Simulation summary

DFT-r2SCAN predicts that RbLiBi2O6 (R3) (remark: doubtful: it includes the strain energy of another functional's geometry) has a formation energy from the elements of -1.2 eV per atom.
DFT (LDA) gives FePb2TaO6 (Pmma) (remark: not the ground state; doubtful: it includes the strain energy of another functional's geometry) a formation energy from the elements of -2.1 eV per atom.
PET-OMat-S (machine-learned potential) gives Ti3W3Al2C4 (P3m1) a formation energy from the elements of -0.4 eV per atom.
DFT (LDA) gives Zr3Ag3Hg2 (Pmm2) (remark: doubtful: it includes the strain energy of another functional's geometry) a formation energy from the elements of -0.2 eV per atom.